{"formula": "Ag3PS4", "sg": "Pmn21", "case": "Sb substituting for P, 1 in 4", "xc": "r2SCAN", "length of lattice vector a [angstrom]": 7.750, "b-axis length [angstrom]": 6.924, "lattice constant c [angstrom]": 6.612, "avg. dopant–NN distance (4 neighbors) [angstrom]": 2.362, "relative change in mean atomic volume [%]": 3.296}
{"formula": "Sc5SiS4", "sg": "I4/m", "xc": "MACE-MPA-0 (machine-learned potential)", "G_VRH [GPa]": 63.61, "Hill-averaged Young's modulus [GPa]": 154.5, "c11 [GPa]": 204.6, "c12 [GPa]": 40.36, "c13 [GPa]": 21.34, "c33 [GPa]": 235.8}
{"formula": "Cr8Mo", "case": "film, in (101) orientation,, about 8 Å thick ({310} on the underlying cubic axes)", "xc": "PBEsol", "electronic DOS in a window of about ±0.2 eV centered on the Fermi energy [states/eV per atom]": 1.073}
{"formula": "AlZnPS", "sg": "R3m", "case": "(11-20) facet, 5.7 Å film", "xc": "r2SCAN", "ionization energy [eV]": 5.9}